Calculated properties

formula	space group	case	functional	unpaired electron count excluding 4f shells at charge +1	unpaired electron count excluding 4f shells at charge 0
InGaS3	Cmc2_1, no. 36	terbium substitutional on indium	r²SCAN+rVV10 with HSE06 band edges	1	0.00